Simulation summary

[r2SCAN+rVV10] hydroxylated monoclinic HfO2(-111), with 2.3 terminal OH and 2.3 bridging OH per nm², Cl atom (in Cl3HMoO; bonded to Mo, and to Hf of the surface; one of 2 alike) of the adsorbed product of the step O-MoCl4* + H2O → O-MoCl3(OH)* + HCl (earlier: MoCl5 binds at O-H and loses Cl as HCl), coverage 0.76 per nm² (remark: the product may have lower forms): bond length Cl-Mo = 2.51 Å, bond length Cl-Hf (to the surface) = 2.77 Å, height above the adsorbate-free surface's top heavy atom = 0.5 Å